When substitutional C on the Si sublattice at the Σ5 (310)/[001] STGB in fluorite CoSi$_{2}$ (Si-site substitution, d = 0.8 Å from the GB plane, GB area per solute 0.89 nm²) is calculated with r2SCAN (remark: not checked against measurements), the energy of the segregated solute minus that of the solute on a substitutional site in bulk CoSi$_{2}$ is -0.75 eV.

When substitution of Si by C at the coincidence interface formed by the Si-terminated (111) surface of CoSi$_{2}$ and the Ta-terminated (0001) surface of WC-type TaN (areal solute density 1/0.86 nm⁻², commensurate 7:12 surface cells, θ = 10.9°, ε(TaN) = -2.2%, -2.2%) is calculated with r2SCAN (remark: not checked against measurements; an idealized interface, with no sites tried inside the TaN; the solute relaxes over 1 Å off that site), the minimum segregation energy over all sites, relative to a substitutional site in bulk CoSi$_{2}$ (negative if bound) is -2.50 eV.

When substitutional As on the Si site at the Si-terminated CoSi$_{2}$(111)/Ru(0001) coincidence interface (substituting on the most open Si site, one solute atom per 0.86 nm², matched at 7:13 surface cells, rotated by 5.2°, Ru strained by 2% and 2%) is calculated with r2SCAN (remark: not checked against measurements; an idealized interface, with no sites tried inside the Ru), the energy of the segregated solute minus that of the solute on a substitutional site in bulk CoSi$_{2}$ is -0.01 eV.

We ran r2SCAN on substitutional As on the Si site at the Si-terminated CoSi$_{2}$(111)/β-Si$_{3}$N$_{4}$(0001) coincidence interface (areal solute density 1/0.49 nm⁻², commensurate 4:1 surface cells, θ = 0°, ε(Si$_{3}$N$_{4}$) = -1.2%, -1.2%) (remark: not checked against measurements; an idealized interface, with no sites tried inside the Si3N4) and found that its minimum segregation energy over all sites, relative to a substitutional site in bulk CoSi$_{2}$ (negative if bound) is -0.11 eV.

When C substituting for Si at the coincidence interface of Si-terminated CoSi2(111) with Si-terminated 3C-SiC(111) (one solute atom per 1.10 nm², matched at 9:13 surface cells, rotated by 13.9°, SiC strained by 1.5% and 1.5%) is calculated with RPBE (remark: not checked against measurements; an idealized interface, with no sites tried inside the SiC), the minimum segregation energy over all sites, relative to a substitutional site in bulk CoSi$_{2}$ (negative if bound) is -1.52 eV.

When C substituting for Si at the coincidence interface of Si-terminated CoSi2(111) with Ti(0001) (substituting on the most open Si site, one solute atom per 0.86 nm², matched at 7:12 surface cells, rotated by 10.9°, Ti strained by -2.2% and -2.2%) is calculated with r2SCAN (remark: not checked against measurements; an idealized interface, with no sites tried inside the Ti; the partner has distorted; the host has moments that may be an artifact; the interface was relaxed in a higher electronic state), the energy of the segregated solute minus that of the solute on a substitutional site in bulk CoSi$_{2}$ is 0.01 eV.